Calculated properties

cubic In₂O₃, germanium–nitrogen defect pair (Ge_In–N_O), charge +3, spin 1/2, on the In site with 6 O at a mean 2.19 Å, about C1 symmetry, nucleus: In with 6 O at 2.11 to 2.33 Å, 3.19 Å from the atom with the most spin by hybrid DFT (HSE06) → NQCC of ¹¹⁵In 234 MHz, asymmetry of the EFG tensor 0.26, ∫(ρ↑ − ρ↓) dV over the atom's Voronoi cell 0.006 electrons, N_s↑ − N_s↓ in the atom's PAW sphere 0.001 electrons, N_p↑ − N_p↓ in the atom's PAW sphere 0.004 electrons, d-orbital spin population in the atom's PAW sphere 0.003 electrons
indium gallium zinc oxide (InGaZnO₄) (P2/m), vacancy–vacancy defect pair (v_In–v_O), Ga and Zn ordered in rows, charge 0, spin 1/2, on the In site with 6 O at a mean 2.19 Å and the O site with 3 In and 1 Zn at a mean 2.12 Å, about Cs symmetry, nucleus: In with 6 O at 2.12 to 2.28 Å, 3.99 Å from the atom with the most spin, mean of 2 alike by DD-PBE0 on HSE06 geometries → NQCC of ¹¹⁵In -137 MHz, ∫(ρ↑ − ρ↓) dV over the atom's Voronoi cell 0.000 electrons